Computed values

crystal; system; theory; remark; O 1s BE shift (initial state only) vs. mean O BE of the defect-free film [eV]; initial-state chemical shift of the O 1s XPS binding energy from the same atom's defect-free value [eV]
am-InGaZnO4; "O atom (bonded to 1 Ga and 3 Zn; 3.32 Å from the defect) at an O vacancy (charge +2; the missing O was bonded to 1 In, 2 Ga and 1 Zn; nearest metals In at 2.3 Å, Zn at 2.3 Å, Ga at 2.4 Å, Ga at 2.7 Å and Ga at 2.9 Å)"; r²SCAN; "not checked against measurements; a learned potential made the glass; includes a lasting rearrangement of the glass; without the cell's charged background, about 0.2 eV higher per unit of positive charge; with the core hole its sign may differ"; -0.01; -0.47